Simulation summary

Crystal & Symmetry & Functional & Net magnetic moment [μB per atom] \\
\hline
orthorhombic Ta$_{3}$Be$_{2}$Si & Fddd & DFT (r2SCAN) & 0.0 \\
trigonal CaAgZnAs$_{2}$ & P3m1 & DFT (r2SCAN) & 0.0 \\
rhombohedral Mg$_{13}$GaTe$_{7}$Se$_{7}$ & R3 & HSEsol & 0.0 \\
cubic Ba$_{2}$ZnUO$_{6}$ & Fm$\bar{3}$m & hybrid DFT (HSE06) & 0.0 \\
tetragonal AlNbCl$_{8}$ & P4$_{1}$ & r2SCAN+rVV10 & 0.0 \\
tetragonal BaThSbS & P4/nmm & DFT-LDA & 0.0 \\
tetragonal SrCaCuO$_{2}$I$_{2}$ & P4nc & r2SCAN+U+rVV10 & 0.0 \\
monoclinic RbSr$_{3}$Cu$_{11}$CoO$_{16}$ & C2/m & hybrid DFT (HSE06) & 0.2 \\